Co-doped Σ7 (321)[-111] symmetric tilt grain boundary in fcc Cu, one solute atom per 0.96 nm² by r2SCAN (remark: this method missed its lab check) -> solute segregation energy to the lowest-energy site from a substitutional site in bulk Cu (negative if bound) -0.02 eV